Simulation summary

* scheelite strontium tungsten oxide: HSE06 calculated min. direct gap 6.18 eV, calculated energy gap including spin-orbit interaction 6.13 eV, ρ 6.27 g/cm3, energy above the lowest-energy combination of other phases -134 meV/atom [expt.: density 6.372 g/cm³ (tetragonal, X-ray)]
* B₂CeNiO₆ in R-3, #148: r2SCAN+U calculated min. direct gap 1.53 eV
* Cd3(AsO4)2 in P21/c: r2SCAN+rVV10 calculated min. direct gap 2.52 eV
* HfSiO₄ (hafnium(IV) silicate) in F-43m, #216: HSE06 calculated min. direct gap 6.30 eV